Simulation summary

AlN (aluminum nitride), Be–vacancy defect pair (Be_Al–V_N), μ_tot(q = +1) = 1 μB, μ_tot(q = 0) = 0 μB by DD-r2SCAN + one-dimensional multiphonon theory with HSE06 coupling (remark: such values missed their lab check badly, and real capture can be far faster) → direct multiphonon capture cross-section at 300 K (hole capture at charge 0) 2.3e-19 cm²
corundum (alumina), Ta incorporated on the Al sublattice (Ta_Al), μ_tot(q = +1) = 1 μB, μ_tot(q = 0) = 2 μB by HISS + one-dimensional multiphonon theory with HSE06 coupling (remark: other routes probably dominate; depends on where the coupling is taken; such values missed their lab check badly, and real capture can be far faster) → direct multiphonon capture cross-section at 300 K (electron capture at charge +1) 2.7e-20 cm²